Calculations on monoclinic F13 Hf2 K5 (C2/m) with r²SCAN yield a calculated minimum direct band gap of 7.40 eV and a calculated fundamental gap including spin–orbit effects of 7.37 eV.
With HSE, we obtain for rhombohedral Br1 Sb2 Se1 (R-3m) a calculated minimum direct band gap of 0.21 eV and a calculated fundamental gap including spin–orbit effects of 0.00 eV.
With HSE, we obtain for monoclinic As3 Cs6 In1 (P2_1/m) a calculated minimum direct band gap of 1.42 eV and a calculated fundamental gap including spin–orbit effects of 1.39 eV.
Calculations on triclinic F5 Na1 Pu1 (P-1) with HSE yield a calculated minimum direct band gap of 3.51 eV.
Calculations on Ba6ZnMn2Cl6F12 (P-3) with HSE yield a calculated minimum direct band gap of 5.28 eV.
With HSE, we obtain for monoclinic C4H6PtS6 (P2_1/c) a calculated minimum direct band gap of 1.92 eV, a calculated fundamental gap including spin–orbit effects of 1.86 eV and a calculated smallest direct gap including spin–orbit coupling (SOC) of 1.90 eV.
With HSE, we obtain for orthorhombic LaFeO3 a calculated minimum direct band gap of 3.65 eV.
Calculations on rhombohedral Mg9 Si5 (R-3) with HSE yield a calculated minimum direct band gap of 0.66 eV and a calculated fundamental gap including spin–orbit effects of 0.42 eV.
Calculations on monoclinic C18H12 (P2_1/c) with HSE yield a calculated minimum direct band gap of 2.35 eV and a calculated fundamental gap including spin–orbit effects of 2.15 eV.
With r²SCAN, we obtain for monoclinic Br1 Ca2 H2 I1 O2 (Cm) a calculated minimum direct band gap of 4.44 eV and a calculated fundamental gap including spin–orbit effects of 4.33 eV.
Calculations on cubic Ba1 K4 Np3 O12 (Im-3m) with HSE yield a calculated minimum direct band gap of 3.57 eV.
With HSE, we obtain for monoclinic F1 O1 V1 (C2) a calculated minimum direct band gap of 2.23 eV.